First-principles data

Within DFT-r2SCAN, La6Sn3O2 [I4/mmm] is found to have a phonon-limited resistivity at 300 K of 85 μΩ cm. Within DFT-r2SCAN, Ba$_{3}$Ir$_{4}$Sn$_{4}$ [I-43m, #217] is found to have a phonon-limited resistivity at 300 K of 79 μΩ cm. Mn$_{3}$B$_{4}$ [Immm, #71] was studied in DFT-PBEsol, where its phonon-limited resistivity at 300 K equals 34 μΩ cm. Experiment gives it a resistivity of 62 μΩ cm (293 K). Within PBEsol with spin–orbit coupling, TaB [Cmcm, #63] is found to have a phonon-limited resistivity at 300 K of 10 μΩ cm. Measurements on TaB (Cmcm) find a resistivity of 100 μΩ cm (orthorhombic, 298 K). Within DFT-PBEsol, rutile CrO$_{2}$ is found to have a phonon-limited resistivity at 300 K of 84 μΩ cm. When it is measured, the resistivity is 330 μΩ cm (rutile, 298 K, given as conductivity). ZrNb$_{3}$C$_{4}$ [R-3m, #166] was studied in DFT-r2SCAN, where its phonon-limited resistivity at 300 K equals 35 μΩ cm. Within DFT-r2SCAN, B2 FeSi is found to have a phonon-limited resistivity at 300 K of 12 μΩ cm. Within DFT-r2SCAN, Heusler MgNi$_{2}$In is found to have a phonon-limited resistivity at 300 K of 6 μΩ cm. Within DFT-r2SCAN, LiCu$_{2}$P$_{2}$ [I4/mmm, #139] is found to have a phonon-limited resistivity at 300 K of 10 μΩ cm. Zr$_{4}$C$_{2}$SbSe [P-6m2, #187] was studied in DFT-r2SCAN, where its phonon-limited resistivity at 300 K equals 36 μΩ cm. Within DFT-r2SCAN, YRh$_{2}$Si$_{2}$ [I4/mmm, #139] is found to have a phonon-limited resistivity at 300 K of 19 μΩ cm. TbGa$_{3}$ [P6$_{3}$/mmc, #194] was studied in DFT-r2SCAN, where its phonon-limited resistivity at 300 K equals 20 μΩ cm.